Computed values

interstitial B at the (112)[1-10] symmetric tilt grain boundary in C11b MoSi2, one solute atom per 0.82 nm² by DFT (r2SCAN) (remark: not checked against measurements) => segregation energy from an interstitial site in bulk MoSi2 (negative if bound) (most stable site) -1.34 eV